compound & case & theory & remark & molecular adsorption energy (negative if bound) [eV] \\
\hline
amorphous SiO2 with 4.1 OH per nm² & bis(cyclopentadienyl)ruthenium adsorbed on a full inhibitor layer of (dimethylamino)trimethylsilane (bound by SiMe3(NMe2) + H* → SiC3H9* + C2H7N; 2.8 per nm²), less one molecule per cell,, 1.45 nm² cell & r2SCAN+rVV10 & not checked against measurements; one patch of a glass that a learned potential made; the slab has a lower form & -0.69 \\